First-principles data

surface reaction Al(acac)I2(ads) → AlI2(ads) + acac(ads) on Al3Sc(111) with Al/Sc termination, acac: acetylacetonate; rev-vdW-DF2; Al-C separation at the saddle point for the dissociating bond: 2.96 Å; magnitude of the imaginary vibrational wavenumber at the saddle point, slab kept rigid: 134 cm^-1; Bader charge on the adsorbate in the transition state (net): -2.33 e; E_ZPE(TS) − E_ZPE(IS): -0.03 eV
reaction AlCpI2* → AlI2* + (Cp)* on Al-terminated θ-CuAl2(001); rev-vdW-DF2; Al-C separation at the saddle point for the dissociating bond: 2.85 Å; magnitude of the imaginary vibrational wavenumber at the saddle point, slab kept rigid: 37 cm^-1; Bader charge on the adsorbate in the transition state (net): -2.45 e; E_ZPE(TS) − E_ZPE(IS): -0.06 eV
the reaction Al(CH3)3Cl* + TaCl4* → Al(CH3)2Cl* + Ta(CH3)Cl4* on Al-terminated Al3Ta(110); rev-vdW-DF2; Al-C separation at the saddle point for the dissociating bond: 2.53 Å; TS C···Ta distance (bond formation): 3.00 Å; magnitude of the imaginary vibrational wavenumber at the saddle point, slab kept rigid: 54 cm^-1; Bader charge on the adsorbate in the transition state (net): -2.24 e; E_ZPE(TS) − E_ZPE(IS): 0.03 eV
AlH(CH3)I(ads) → AlHI(ads) + CH3(ads) on γ-TiAl(110) with Al termination; rev-vdW-DF2; Al-C separation at the saddle point for the dissociating bond: 2.77 Å; magnitude of the imaginary vibrational wavenumber at the saddle point, slab kept rigid: 65 cm^-1; Bader charge on the adsorbate in the transition state (net): -1.46 e; E_ZPE(TS) − E_ZPE(IS): -0.02 eV